DFT results

At the r2SCAN+rVV10 level, AlOCl (aluminum oxychloride) [Pca2$_{1}$] (T = 300 K) shows a lattice thermal conductivity (a) of 7.7 W/(m K), a lattice thermal conductivity (b) of 0.52 W/(m K) and a lattice thermal conductivity (c) of 9.1 W/(m K).
At the r2SCAN level, CdAl4As4Se [R3m] (at 600 K) shows a lattice thermal conductivity (a) of 9.3 W/(m K), a lattice thermal conductivity (b) of 9.3 W/(m K) and a lattice thermal conductivity (c) of 2.5 W/(m K).
According to r2SCAN, Sr$_{2}$RuNbO$_{6}$ [I4/m] (T = 300 K) has a lattice thermal conductivity (a) of 4.3 W/(m K), a lattice thermal conductivity (b) of 4.3 W/(m K) and a lattice thermal conductivity (c) of 5.0 W/(m K).
According to r2SCAN+rVV10, MgGaAlTe$_{4}$ [I$\bar{4}$] (T = 600 K) has a lattice thermal conductivity of 2.2 W/(m K), an isotopically pure lattice thermal conductivity of 2.3 W/(m K), a lattice thermal conductivity in 100 nm grains of 1.5 W/(m K), a lattice thermal diffusivity of 1.8 mm²/s, an isochoric heat capacity of 1.27 MJ/(m³ K) and a heat capacity weighted anharmonic linewidth percent of frequency of 2.4.
At the r2SCAN+rVV10 level, 1T-hafnium diselenide [P$\bar{3}$m1] (T = 600 K) shows a lattice thermal conductivity (a) of 5.4 W/(m K), a lattice thermal conductivity (b) of 5.4 W/(m K) and a lattice thermal conductivity (c) of 1.1 W/(m K).
At the r2SCAN+rVV10 level, TlBa3US6 [R-3c] (at 300 K) shows a lattice thermal conductivity (a) of 1.0 W/(m K), a lattice thermal conductivity (b) of 1.0 W/(m K) and a lattice thermal conductivity (c) of 1.2 W/(m K).
According to r2SCAN, AlRhF$_{6}$ [R$\bar{3}$] (T = 300 K) has a lattice thermal conductivity (a) of 17 W/(m K), a lattice thermal conductivity (b) of 17 W/(m K) and a lattice thermal conductivity (c) of 25 W/(m K).
According to r2SCAN, Ca$_{2}$VN$_{3}$ [C2/c] (T = 300 K) has a lattice thermal conductivity of 3.3 W/(m K), an isotopically pure lattice thermal conductivity of 3.3 W/(m K), a lattice thermal conductivity in 100 nm grains of 2.7 W/(m K), a lattice thermal diffusivity of 1.5 mm²/s, an isochoric heat capacity of 2.25 MJ/(m³ K) and a heat capacity weighted anharmonic linewidth percent of frequency of 2.3.
According to r2SCAN, Cr$_{3}$Sn$_{2}$Se$_{8}$ [C2/m] (T = 600 K) (remark: metallic, and in good metals electrons carry most of the heat; the lattice part leaves out scattering by electrons, so may be too high) has a lattice thermal conductivity (a) of 1.1 W/(m K), a lattice thermal conductivity (b) of 1.4 W/(m K) and a lattice thermal conductivity (c) of 0.82 W/(m K).
At the r2SCAN+U level, FeV2O6 [C2/m] (at 600 K) shows a lattice thermal conductivity (a) of 2.3 W/(m K), a lattice thermal conductivity (b) of 4.1 W/(m K) and a lattice thermal conductivity (c) of 2.1 W/(m K).
According to r2SCAN+U, ZrVO$_{4}$ [P2/c] (T = 600 K) has a lattice thermal conductivity (a) of 4.9 W/(m K), a lattice thermal conductivity (b) of 3.4 W/(m K) and a lattice thermal conductivity (c) of 5.3 W/(m K).
According to r2SCAN, Sn7GeO16 [Immm] (at 600 K) has a lattice thermal conductivity of 12 W/(m K), an isotopically pure lattice thermal conductivity of 12 W/(m K), a lattice thermal conductivity in 100 nm grains of 8.4 W/(m K), a lattice thermal diffusivity of 3.7 mm²/s, an isochoric heat capacity of 3.23 MJ/(m³ K) and a heat capacity weighted anharmonic linewidth percent of frequency of 2.1.
At the r2SCAN level, La$_{3}$BeSbS$_{7}$ [P6$_{3}$] (T = 600 K) shows a lattice thermal conductivity (a) of 0.67 W/(m K), a lattice thermal conductivity (b) of 0.67 W/(m K) and a lattice thermal conductivity (c) of 0.80 W/(m K).
At the r2SCAN level, BaGa$_{2}$O$_{4}$ (barium gallate) [Ama2] (T = 300 K) shows a lattice thermal conductivity of 1.2 W/(m K), an isotopically pure lattice thermal conductivity of 1.2 W/(m K), a lattice thermal conductivity in 100 nm grains of 1.1 W/(m K), a lattice thermal diffusivity of 0.58 mm²/s, an isochoric heat capacity of 2.05 MJ/(m³ K) and a heat capacity weighted anharmonic linewidth percent of frequency of 6.5.
According to r2SCAN+rVV10, Rb$_{2}$CdCl$_{2}$F$_{2}$ [I4/mmm] (T = 300 K) has a lattice thermal conductivity (a) of 2.3 W/(m K), a lattice thermal conductivity (b) of 2.3 W/(m K) and a lattice thermal conductivity (c) of 1.5 W/(m K).
At the r2SCAN level, Cs$_{4}$CaMg$_{3}$F$_{12}$ [R$\bar{3}$m] (T = 300 K) shows a lattice thermal conductivity (a) of 1.6 W/(m K), a lattice thermal conductivity (b) of 1.6 W/(m K) and a lattice thermal conductivity (c) of 2.4 W/(m K).
According to r2SCAN+rVV10, Sr$_{5}$Sn$_{2}$P$_{6}$ [Pbam] (T = 300 K) has a lattice thermal conductivity (a) of 2.3 W/(m K), a lattice thermal conductivity (b) of 2.3 W/(m K) and a lattice thermal conductivity (c) of 4.7 W/(m K).
According to r2SCAN, CaGaB$_{3}$O$_{7}$ [Cmme] (T = 300 K) has a lattice thermal conductivity of 8.1 W/(m K), an isotopically pure lattice thermal conductivity of 8.2 W/(m K), a lattice thermal conductivity in 100 nm grains of 5.9 W/(m K), a lattice thermal diffusivity of 3.0 mm²/s, an isochoric heat capacity of 2.70 MJ/(m³ K) and a heat capacity weighted anharmonic linewidth percent of frequency of 1.8.
According to r2SCAN, YRhTe [F-43m] (at 300 K) has a lattice thermal conductivity of 7.2 W/(m K), an isotopically pure lattice thermal conductivity of 7.3 W/(m K), a lattice thermal conductivity in 100 nm grains of 5.1 W/(m K), a lattice thermal diffusivity of 4.2 mm²/s, an isochoric heat capacity of 1.74 MJ/(m³ K) and a heat capacity weighted anharmonic linewidth percent of frequency of 0.72.
At the r2SCAN+rVV10 level, BaAl$_{2}$S$_{4}$ (barium thioaluminate) [Cccm] (T = 300 K) shows a lattice thermal conductivity of 4.9 W/(m K), an isotopically pure lattice thermal conductivity of 5.0 W/(m K), a lattice thermal conductivity in 100 nm grains of 3.5 W/(m K), a lattice thermal diffusivity of 3.5 mm²/s, an isochoric heat capacity of 1.42 MJ/(m³ K) and a heat capacity weighted anharmonic linewidth percent of frequency of 1.4.
According to r2SCAN, KTlO$_{2}$ [R$\bar{3}$m] (T = 300 K) has a lattice thermal conductivity (a) of 5.4 W/(m K), a lattice thermal conductivity (b) of 5.4 W/(m K) and a lattice thermal conductivity (c) of 3.3 W/(m K).
At the r2SCAN level, orthorhombic Gd$_{2}$TiO$_{5}$ (T = 600 K) shows a lattice thermal conductivity (a) of 2.8 W/(m K), a lattice thermal conductivity (b) of 4.8 W/(m K) and a lattice thermal conductivity (c) of 3.0 W/(m K).
According to r2SCAN, TaPtGa [F-43m] (at 600 K) has a lattice thermal conductivity of 14 W/(m K), an isotopically pure lattice thermal conductivity of 14 W/(m K), a lattice thermal conductivity in 100 nm grains of 8.7 W/(m K), a lattice thermal diffusivity of 6.2 mm²/s, an isochoric heat capacity of 2.25 MJ/(m³ K) and a heat capacity weighted anharmonic linewidth percent of frequency of 0.63.
According to r2SCAN, B-vanadium pentoxide (T = 600 K) has a lattice thermal conductivity of 3.9 W/(m K), an isotopically pure lattice thermal conductivity of 3.9 W/(m K), a lattice thermal conductivity in 100 nm grains of 3.5 W/(m K), a lattice thermal diffusivity of 1.1 mm²/s, an isochoric heat capacity of 3.66 MJ/(m³ K) and a heat capacity weighted anharmonic linewidth percent of frequency of 5.0.
According to r2SCAN, Co2Si [Pnma] (at 600 K) (remark: metallic, and in good metals electrons carry most of the heat; the lattice part leaves out scattering by electrons, so may be too high) has a lattice thermal conductivity (a) of 3.5 W/(m K), a lattice thermal conductivity (b) of 5.2 W/(m K) and a lattice thermal conductivity (c) of 4.7 W/(m K).
According to r2SCAN+rVV10, Zn2Sn2SbAs3 [C2] (at 600 K) has a lattice thermal conductivity of 5.9 W/(m K), an isotopically pure lattice thermal conductivity of 5.9 W/(m K), a lattice thermal conductivity in 100 nm grains of 3.1 W/(m K), a lattice thermal diffusivity of 3.8 mm²/s, an isochoric heat capacity of 1.55 MJ/(m³ K) and a heat capacity weighted anharmonic linewidth percent of frequency of 2.4.
At the r2SCAN level, Na$_{4}$BeAlSi$_{4}$O$_{12}$Cl [I$\bar{4}$] (T = 600 K) shows a lattice thermal conductivity of 2.0 W/(m K), an isotopically pure lattice thermal conductivity of 2.0 W/(m K), a lattice thermal conductivity in 100 nm grains of 1.8 W/(m K), a lattice thermal diffusivity of 0.79 mm²/s, an isochoric heat capacity of 2.53 MJ/(m³ K) and a heat capacity weighted anharmonic linewidth percent of frequency of 5.6.
At the r2SCAN level, BeP$_{2}$ (beryllium diphosphide) [C2/c] (T = 300 K) shows a lattice thermal conductivity of 86 W/(m K), an isotopically pure lattice thermal conductivity of 86 W/(m K), a lattice thermal conductivity in 100 nm grains of 24 W/(m K), a lattice thermal diffusivity of 45 mm²/s, an isochoric heat capacity of 1.92 MJ/(m³ K) and a heat capacity weighted anharmonic linewidth percent of frequency of 0.22.
At the r2SCAN level, Ca$_{4}$MgSi$_{2}$N$_{6}$ [Fddd] (T = 600 K) shows a lattice thermal conductivity of 2.3 W/(m K), an isotopically pure lattice thermal conductivity of 2.3 W/(m K), a lattice thermal conductivity in 100 nm grains of 2.2 W/(m K), a lattice thermal diffusivity of 0.83 mm²/s, an isochoric heat capacity of 2.79 MJ/(m³ K) and a heat capacity weighted anharmonic linewidth percent of frequency of 4.8.
According to r2SCAN+rVV10, ordered W$_{0.5}$Mo$_{0.5}$S$_{2}$ [P$\bar{3}$m1] (T = 600 K) has a lattice thermal conductivity of 48 W/(m K), an isotopically pure lattice thermal conductivity of 54 W/(m K), a lattice thermal conductivity in 100 nm grains of 22 W/(m K), a lattice thermal diffusivity of 22 mm²/s, an isochoric heat capacity of 2.19 MJ/(m³ K) and a heat capacity weighted anharmonic linewidth percent of frequency of 0.38.
At the r2SCAN+rVV10 level, ordered BaTe$_{0.2}$Se$_{0.8}$ [Immm] (T = 300 K) shows a lattice thermal conductivity (a) of 5.4 W/(m K), a lattice thermal conductivity (b) of 5.3 W/(m K) and a lattice thermal conductivity (c) of 3.9 W/(m K).
According to r2SCAN+rVV10, Ba$_{2}$InAlSe$_{5}$ [Cmc2$_{1}$] (T = 300 K) has a lattice thermal conductivity of 0.95 W/(m K), an isotopically pure lattice thermal conductivity of 0.95 W/(m K), a lattice thermal conductivity in 100 nm grains of 0.79 W/(m K), a lattice thermal diffusivity of 0.68 mm²/s, an isochoric heat capacity of 1.39 MJ/(m³ K) and a heat capacity weighted anharmonic linewidth percent of frequency of 3.4.